Q: What does SevenNet-l3i5 (machine-learned potential) give for ordered Sn<sub>0.5</sub>Si<sub>0.5</sub>O<sub>2</sub> (I-4m2)?
A: The atomic volume is 11.6 A^3/atom.

Q: What does HSE06+D3 give for HInS (P-1)?
A: The mass density is 3.611 g/cm3, the avg. NN distance r<sub>NN</sub> is 1.926 Å, the a is 3.874 Å, the b-axis lattice constant is 3.874 Å, the unit cell dimension c is 10.47 Å and the S–neighbour distance averaged over the 3 closest atoms is 2.517 Å.